Computed values

monoclinic BiBO<sub>3</sub> (space group #14); r2SCAN; K/μ 1.88; longitudinal wave velocity 3.97 km s⁻¹; S-wave velocity V<sub>S</sub> 2.22 km s⁻¹; mean sound velocity v<sub>m</sub> 2.47 km s⁻¹; Debye temperature θ<sub>D</sub> 311 K; glass limit of κ<sub>lat</sub> 0.84 W/(m·K)
monoclinic Y<sub>2</sub>RuGeSi (space group #12); r2SCAN (remark: metallic, and in good metals electrons carry most of the heat); K/μ 1.66; longitudinal wave velocity 5.50 km s⁻¹; S-wave velocity V<sub>S</sub> 3.18 km s⁻¹; mean sound velocity v<sub>m</sub> 3.53 km s⁻¹; Debye temperature θ<sub>D</sub> 387 K; glass limit of κ<sub>lat</sub> 0.89 W/(m·K)
cubic Ta<sub>2</sub>VIr (space group #225); r2SCAN (remark: metallic, and in good metals electrons carry most of the heat); K/μ 2.58; longitudinal wave velocity 4.93 km s⁻¹; S-wave velocity V<sub>S</sub> 2.49 km s⁻¹; mean sound velocity v<sub>m</sub> 2.80 km s⁻¹; Debye temperature θ<sub>D</sub> 333 K; glass limit of κ<sub>lat</sub> 0.88 W/(m·K)
rhombohedral calcium fluosilicate (space group R-3, no. 148); r2SCAN; K/μ 0.59; longitudinal wave velocity 3.70 km s⁻¹; S-wave velocity V<sub>S</sub> 2.66 km s⁻¹; mean sound velocity v<sub>m</sub> 2.88 km s⁻¹; Debye temperature θ<sub>D</sub> 360 K; glass limit of κ<sub>lat</sub> 0.89 W/(m·K)